Calculations on Ca2InN [Cmcm] (r2SCAN structure, axes a < c < b) with PBEsol yield a ballistic conductance per area (across the (001) plane) of 0.224 ×10¹⁵ S/m², a ballistic conductance per area (across the (100) plane) of 0.354 ×10¹⁵ S/m², a ballistic conductance per area (across the (010) plane) of 0.0339 ×10¹⁵ S/m², a ballistic conductance per area (across the (110) plane) of 0.349 ×10¹⁵ S/m², a ballistic conductance per area (across the (101) plane) of 0.330 ×10¹⁵ S/m² and a ballistic conductance per area (across the (011) plane) of 0.220 ×10¹⁵ S/m².
Calculations on Lu1 Ni2 Si2 [I4/mmm] (cell and coordinates from the r²SCAN meta-GGA) with HSE06 yield a ballistic conductance per area (across the (001) plane) of 0.906 ×10¹⁵ S/m², a ballistic conductance per area (across the (100) plane) of 0.689 ×10¹⁵ S/m², a ballistic conductance per area (across the (110) plane) of 0.655 ×10¹⁵ S/m², a ballistic conductance per area (across the (101) plane) of 0.742 ×10¹⁵ S/m² and a ballistic conductance per area (across the (111) plane) of 0.686 ×10¹⁵ S/m².
With LAK, we obtain for TiAl2 [I41/amd] (r2SCAN structure) a ballistic conductance per area (across the (001) plane) of 0.259 ×10¹⁵ S/m², a ballistic conductance per area (across the (100) plane) of 0.402 ×10¹⁵ S/m², a ballistic conductance per area (across the (110) plane) of 0.413 ×10¹⁵ S/m², a ballistic conductance per area (across the (101) plane) of 0.399 ×10¹⁵ S/m² and a ballistic conductance per area (across the (111) plane) of 0.412 ×10¹⁵ S/m².
Calculations on Ga2 Mg1 Sc2 [P4/mbm] (cell and coordinates from the r²SCAN meta-GGA) with r²SCAN yield a ballistic conductance per area (across the (001) plane) of 0.553 ×10¹⁵ S/m², a ballistic conductance per area (across the (100) plane) of 0.360 ×10¹⁵ S/m², a ballistic conductance per area (across the (110) plane) of 0.357 ×10¹⁵ S/m², a ballistic conductance per area (across the (101) plane) of 0.538 ×10¹⁵ S/m² and a ballistic conductance per area (across the (111) plane) of 0.517 ×10¹⁵ S/m².